Simulation summary

Formula, System, Functional, Remark, Result
amorphous InGaZnO_x (In/Ga/Zn molar ratio 2/1/2), "In atom (bonded to 5 O; 3.87 Å from the defect) at an O vacancy holding one H (charge -1; as H on metal; the missing O was bonded to 1 Ga and 3 Zn; nearest metals Zn at 1.7 Å, Ga at 2.1 Å, Zn at 2.5 Å, Zn at 2.8 Å and In at 2.8 Å)", HSE06 on r²SCAN geometries, "such values missed their lab check, which had only other elements; a learned potential made the glass; it may ionize in a larger cell; metals trap two of the electrons, and in HSE06 such forms are almost never as stable as charge +1", ¹¹⁵In nuclear quadrupole coupling constant (C_Q) -136 MHz
amorphous oxide of In and Ga in the atomic ratio 1:2, "In atom (bonded to 5 O; 3.30 Å from the defect) at interstitial H (charge +1; as a hydroxyl; nearest metals Ga at 2.3 Å, In at 2.7 Å, Ga at 3.1 Å, In at 3.3 Å and Ga at 3.3 Å)", r2SCAN, "such values missed their lab check, which had only other elements; a learned potential made the glass", ¹¹⁵In nuclear quadrupole coupling constant (C_Q) 238 MHz; quadrupolar asymmetry parameter ηQ 0.56
amorphous InGaZnO_x (In/Ga/Zn molar ratio 1/1/2), "In atom (bonded to 5 O; to 6 O without the defect; 2.36 Å from the defect) at an O vacancy (charge +2; the missing O was bonded to 2 In and 2 Zn; nearest metals Zn at 2.3 Å, In at 2.3 Å, In at 2.4 Å, Zn at 2.9 Å and Zn at 3.2 Å)", HSE06 on r²SCAN geometries, "such values missed their lab check, which had only other elements; a learned potential made the glass; includes a lasting rearrangement of the glass", ¹¹⁵In nuclear quadrupole coupling constant (C_Q) 226 MHz
amorphous oxide of In and Zn in the atomic ratio 2:1, "In atom (bonded to 5 O at 2.08 to 2.16 Å), quenched sample no. 7, free of defects", r²SCAN with semicore states, "such values missed their lab check, which had only other elements; a learned potential made the glass", ¹¹⁵In nuclear quadrupole coupling constant (C_Q) -87 MHz
In₂O₃ with an amorphous structure, "In atom (bonded to 6 O; 3.12 Å from the defect) at an O vacancy (charge +2; the missing O was bonded to 3 In; nearest metals In at 2.2 Å, In at 2.3 Å, In at 2.4 Å, In at 3.1 Å and In at 3.2 Å)", r2SCAN, "such values missed their lab check, which had only other elements; a learned potential made the glass", ¹¹⁵In nuclear quadrupole coupling constant (C_Q) -73 MHz; quadrupolar asymmetry parameter ηQ 0.50
amorphous InGaZnO_x (In/Ga/Zn molar ratio 3/1/1), "In atom (bonded to 5 O at 2.09 to 2.17 Å) (the lower in coupling of 2 such), quenched sample no. 8, free of defects", r²SCAN with semicore states, "such values missed their lab check, which had only other elements; a learned potential made the glass", ¹¹⁵In nuclear quadrupole coupling constant (C_Q) 160 MHz
amorphous InGaZnO_x (In/Ga/Zn molar ratio 5/1/3), "In atom (bonded to 5 O; to 6 O without the defect; 2.39 Å from the defect) at an O vacancy holding one H (charge -1; as H on metal; the missing O was bonded to 2 In and 2 Zn; nearest metals Zn at 1.7 Å, Zn at 2.0 Å, In at 2.3 Å, In at 2.4 Å and Ga at 3.5 Å)", HSE06 on r²SCAN geometries, "such values missed their lab check, which had only other elements; a learned potential made the glass; it may ionize in a larger cell; metals trap two of the electrons, and in HSE06 such forms are almost never as stable as charge +1; the sign means little, as η is near 1", ¹¹⁵In nuclear quadrupole coupling constant (C_Q) -180 MHz
amorphous oxide of In and Zn in the atomic ratio 5:1, "In atom (bonded to 6 O; 3.77 Å from the defect) (the lower in coupling of 2 such) at an O vacancy holding two H (charge 0; as two H on metals; the missing O was bonded to 2 In and 1 Zn; nearest metals Zn at 2.0 Å, In at 2.2 Å, In at 2.5 Å, Zn at 2.7 Å and In at 3.5 Å)", HSE06 on r²SCAN geometries, "such values missed their lab check, which had only other elements; a learned potential made the glass; includes a lasting rearrangement of the glass", ¹¹⁵In nuclear quadrupole coupling constant (C_Q) -253 MHz